Simulation summary

m-ZrO$_2$ in P21/c co-substituted on the anion sublattice by N (1.56%) and H (1.56%), unstrained Zr$_{32}$O$_{62}$NH supercell by r2SCAN+rVV10 → Bader charge of Zr (average) 2.67 e, Bader charge of O (average) -1.34 e, Bader charge of H (average) -0.62 e, Bader charge of N (average) -1.71 e
antipolar orthorhombic (Pbca) ZrO2, clamped to the polar phase's (011) plane at 0% biaxial strain, in its own lowest orientation by r2SCAN+rVV10 → Bader charge of Zr (average) 2.69 e, Bader charge of O (average) -1.35 e